{"compound": "tungsten sulfoselenide", "space_group": "P-6m2, hexagonal", "system": "4 + 4 superlattice", "method": "PET-OMat-S+D3(BJ) (machine-learned potential)", "volume [Å³/atom]": 18.8}
{"compound": "Fe2Pt4CuNi", "space_group": "P4/mmm, tetragonal", "system": "1 + 1 superlattice", "method": "MACE-MPA-0 (machine-learned potential)", "remark": "not the ground state", "formation energy [eV/atom]": -0.20}
{"compound": "LaYCF", "space_group": "R3m, rhombohedral", "system": "1 + 1 superlattice", "method": "PET-MAD-S 1.6 (machine-learned potential)", "formation energy [eV/atom]": -1.75}
{"compound": "GeSc2Se2Te2", "system": "atomically thin sheet, two layers, parallel, Se over Te", "method": "rev-vdW-DF2", "lattice constant a [Å]": 3.965, "mean distance to the nearest neighbour [Å]": 2.721, "height between the outermost atoms [Å]": 25.39, "spacing of the two layers' centres [Å]": 14.58}
{"compound": "WSTe", "system": "atomically thin sheet, two layers, turned 180°, S over Te", "method": "HSE", "computed smallest direct gap [eV]": 0.989}
{"compound": "La2SbF2Br", "space_group": "P4mm, tetragonal", "method": "SevenNet-0 (machine-learned potential)", "remark": "doubtful: it relaxed to a cell whose proportions differ from the given one's by over 8%", "elastic constant C11 [GPa]": 95.06, "elastic constant C12 [GPa]": 39.05, "elastic constant C13 [GPa]": 54.80, "elastic constant C33 [GPa]": 92.32, "elastic constant C44 [GPa]": 0.09, "highest zone-centre vibration of the computed cell [cm⁻¹]": 268.7}
{"compound": "Cd2Zn2Se2TeS", "space_group": "P3m1, trigonal", "system": "2 + 2 superlattice", "method": "GGA-PBEsol", "hole mass (harmonic mean over directions) [m_e]": 0.202}
{"compound": "MoSeTe", "system": "atomically thin sheet, two layers, turned 180°, Te over Se", "method": "PBE+SOC", "computed band gap [eV]": 0.64}
{"compound": "tantalum(IV) sulfide", "system": "atomically thin sheet, two layers, turned 180°, S over S", "method": "PBE+D3(BJ)", "work function [eV]": 5.95}
{"compound": "HfZrSiGeO8", "space_group": "I-4, tetragonal", "system": "1 + 1 superlattice", "method": "r²SCAN", "remark": "doubtful", "electron effective mass [m_e]": 1.85}
{"compound": "Fe2CoNiB4", "space_group": "Pm, monoclinic", "system": "1 + 1 superlattice", "method": "DFT-LDA", "remark": "doubtful: it includes the strain energy of another functional's geometry", "formation energy [eV/atom]": -0.48}
{"compound": "Hf2TiSnC2O2", "space_group": "Pm, monoclinic", "system": "2 + 2 superlattice", "method": "r²SCAN", "density [g/cm³]": 8.970, "mean distance to the nearest neighbour [Å]": 2.139, "lattice constant a [Å]": 6.521, "lattice constant b [Å]": 3.203, "lattice constant c [Å]": 10.29, "β of the conventional cell [°]": 92.89}
{"compound": "ordered In0.5Ga0.5S", "system": "atomically thin sheet, two layers, turned 180°, S over a hollow", "method": "HSE06@PBE", "remark": "doubtful", "ionization potential [eV]": 6.15}
{"compound": "tungsten disulphide", "system": "atomically thin sheet, two layers, turned 180°, S over W", "method": "rev-vdW-DF2", "ionization potential [eV]": 5.46}
{"compound": "antiperovskite CdCNi3", "space_group": "Pm-3m, cubic", "method": "optB88-vdW", "remark": "doubtful", "density of states within about 0.4 eV of the Fermi level [states/eV per atom]": 0.656}
{"compound": "AgAu", "space_group": "P3m1, trigonal", "system": "4 + 4 superlattice", "method": "CHGNet 0.3.0 (machine-learned potential)", "volume [Å³/atom]": 18.0}